Computed values

Compound & Symmetry & Functional & Remark & Enthalpy of formation [eV/atom] \\
\hline
tetragonal ordered Sc$_{0.4}$In$_{0.2}$Al$_{0.4}$N & I4mm, #107 & MS1 & - & -1.08 \\
monoclinic SbSe$_{2}$ & C2/m, #12 & r2SCAN+D3(BJ) & - & -0.23 \\
orthorhombic ordered Cs$_{0.5}$Rb$_{0.5}$PbBr$_{3}$ & Pmn2$_{1}$, #31 & DFT (r2SCAN) & - & -1.60 \\
tetragonal CsInTe$_{2}$ & I-4m2, #119 & DFT (r2SCAN) & - & -0.88 \\
cubic Pt$_{6}$AgSb & Fm-3m, #225 & r2SCAN+D3(BJ) & - & -0.14 \\
cubic NiCu & Pm-3m, #221 & WC & - & 0.09 \\
trigonal Ba$_{3}$TiSn$_{2}$O$_{9}$ & P-3m1, #164 & hybrid DFT (HSE06) & - & -2.58 \\
orthorhombic Pb$_{2}$ZnS$_{3}$ & Immm, #71 & mBEEF & doubtful: it includes the strain energy of another functional's geometry & -0.47 \\
monoclinic ordered Lu$_{2}$Se$_{2.5}$S$_{0.5}$ & Pm, #6 & TPSS & doubtful: it includes the strain energy of another functional's geometry & -1.97 \\
orthorhombic GaTaO$_{4}$ & Cmmm, #65 & WC & doubtful: it includes the strain energy of another functional's geometry & -2.50 \\
trigonal LiAlTe$_{2}$ & P-3m1, #164 & RPA@r2SCAN & - & -0.81 \\
orthorhombic Ru$_{2}$PtCu$_{2}$Al$_{3}$ & Cmm2, #35 & hybrid DFT (HSE06) & - & -0.42 \\
LiBiTe2 & R-3m & DFT (r2SCAN) & - & -0.61 \\
Nb4VC2N3 & P-6m2 & r2SCAN+SOC & - & -0.89 \\
NbPt & P4/mmm & mBEEF & - & -0.79 \\
orthorhombic ordered Sc$_{0.4}$Ga$_{0.4}$In$_{0.2}$N & Immm, #71 & DFT (PBEsol) & - & -0.78 \\
monoclinic Mg$_{2}$Rh & C2/c, #15 & r2SCAN+SOC & - & -0.34 \\
monoclinic InGa$_{3}$N$_{3}$As & Cm, #8 & DFT (r2SCAN) & - & -0.28 \\
cubic Li$_{3}$Ga & Fm-3m, #225 & hybrid DFT (HSE06) & doubtful: it includes the strain energy of another functional's geometry & -0.21 \\
SrAg2Te2 & P-3m1 & hybrid DFT (HSE06) & - & -0.90 \\
tetragonal Au$_{4}$Cu & I4/mmm, #139 & hybrid DFT (HSE06) & - & -0.04 \\
rhombohedral Cd$_{3}$BeS$_{2}$Se$_{2}$ & R3m, #160 & DFT (PBEsol) & - & -0.62 \\
Sr2Ga3Al5 & P-4m2 & DFT (r2SCAN) & - & -0.37 \\
orthorhombic Rb$_{4}$HI$_{3}$ & Cmmm, #65 & DFT (PBEsol) & - & -1.24 \\
rhombohedral CdGa$_{4}$P$_{4}$Te & R3m, #160 & SOGGA & - & -0.27 \\
rhombohedral K$_{3}$NbSeTe$_{3}$ & R3m, #160 & WC & doubtful: it includes the strain energy of another functional's geometry & -0.80 \\
orthorhombic ordered Sr$_{0.5}$Ca$_{0.5}$IrFeSi$_{2}$ & C222, #21 & r2SCAN+rVV10 & - & -0.60 \\
hexagonal AgCu$_{2}$ & P6$_{3}$/mmc, #194 & hybrid DFT (HSE06) & - & 0.09 \\
CsRbPdF4 & Pmmm & r2SCAN+SOC & - & -2.38 \\
BSe & R-3m & RPA@r2SCAN & - & -0.29 \\
tetragonal SrRuCoAs$_{2}$ & I-4m2, #119 & hybrid DFT (HSE06) & - & -0.62 \\
trigonal TaTiSi$_{2}$C$_{4}$ & P3m1, #156 & DFT (r2SCAN) & - & -0.20 \\